Calculated properties

iridium (pressure: 2.5 GPa) was studied in PBEsol, where its ρ(300 K) equals 4.2 micro-ohm cm. Experimentally, Ir (Fm-3m) at ambient pressure has a resistivity of 4.71 μΩ cm (wrought metal).